With DFT (PBEsol), we obtain for Ag4 Sc1 Ti1 (110) in P4/mmm (t_film = 9.7 Å) a density of states within about 0.2 eV of the Fermi energy of 0.691 states/eV per atom, a spin polarization near the Fermi level of 0.03 % and a highest spin magnetic moment among all atomic sites of 1.032 μ_B. With optB88-vdW, we obtain for C2 Ga1 Nb4 P1 (11-20) in P-6m2 (t_film = 4.8 Å) a density of states within about 0.2 eV of the Fermi energy of 0.629 states/eV per atom. With HSE06 hybrid DFT, we obtain for the (10-10) surface of Ti2Al in P63/mmc (7.8 Å film) a density of states within about 0.2 eV of the Fermi energy of 0.838 states/eV per atom. With r2SCAN meta-GGA, we obtain for Fe4 Ni1 Pt5 (110) in P4/mmm (t_film = 7.6 Å) a density of states within about 0.2 eV of the Fermi energy of 0.867 states/eV per atom, a spin polarization near the Fermi level of -63.24 % and a highest spin magnetic moment among all atomic sites of 3.495 μ_B. Calculations on Nb1 Si2 Zr2 (101) in P4/mbm (t_film = 11.4 Å) with HSEsol yield a density of states within about 0.2 eV of the Fermi energy of 0.443 states/eV per atom. With r2SCAN+rVV10, we obtain for Cr2 Pt4 Rh3 (001) in C2/m (t_film = 22.9 Å) (remark: not the ground state; doubtful) a density of states within about 0.2 eV of the Fermi energy of 1.067 states/eV per atom, a spin polarization near the Fermi level of 34.57 % and a highest spin magnetic moment among all atomic sites of 3.211 μ_B. Calculations on Cu2 Lu1 Si2 (100) in I4/mmm (t_film = 7.7 Å) with r2SCAN+SOC (remark: doubtful) yield a density of states within about 0.2 eV of the Fermi energy of 0.421 states/eV per atom. Calculations on Co1 Mn1 Ru1 Sn1 (110) in F-43m (t_film = 8.6 Å) with r2SCAN meta-GGA yield a density of states within about 0.2 eV of the Fermi energy of 0.589 states/eV per atom, a spin polarization near the Fermi level of 25.41 % and a highest spin magnetic moment among all atomic sites of 3.930 μ_B. With r2SCAN+rVV10, we obtain for the (001) surface of Pd2Ni in Immm (12.2 Å film) a density of states within about 0.2 eV of the Fermi energy of 1.097 states/eV per atom, a spin polarization near the Fermi level of -76.89 % and a highest spin magnetic moment among all atomic sites of 1.118 μ_B. Calculations on Ag2 Au4 Pd5 (010) in P-1 (t_film = 9.6 Å) with DFT (PBEsol) yield a density of states within about 0.2 eV of the Fermi energy of 0.753 states/eV per atom. With HSE06 hybrid DFT, we obtain for the (001) surface of MnPt2Zn8 in Immm (10.5 Å film) (remark: not the ground state) a density of states within about 0.2 eV of the Fermi energy of 0.309 states/eV per atom and a highest spin magnetic moment among all atomic sites of 4.176 μ_B. With DFT (PBEsol), we obtain for Ni1 Pd5 (10-10) in R32 (t_film = 5.4 Å) a density of states within about 0.2 eV of the Fermi energy of 1.864 states/eV per atom, a spin polarization near the Fermi level of -54.12 % and a highest spin magnetic moment among all atomic sites of 1.069 μ_B. Calculations on Ag1 Ca1 Sr1 (010) in C2/m (t_film = 8.7 Å) with r2SCAN+D3(BJ) yield a density of states within about 0.2 eV of the Fermi energy of 0.791 states/eV per atom. Calculations on the (101) surface of TaCu5 in P4/mmm (5.2 Å film) with HSE06 hybrid DFT yield a density of states within about 0.2 eV of the Fermi energy of 0.494 states/eV per atom. With WC, we obtain for Ni4 Pt3 (010) in Immm (t_film = 7.1 Å) a density of states within about 0.2 eV of the Fermi energy of 1.676 states/eV per atom, a spin polarization near the Fermi level of -61.69 % and a highest spin magnetic moment among all atomic sites of 0.803 μ_B. Calculations on N3 Sc2 Zr1 (10-10) in P-3m1 (t_film = 5.5 Å) with HSE06 hybrid DFT yield a density of states within about 0.2 eV of the Fermi energy of 0.199 states/eV per atom.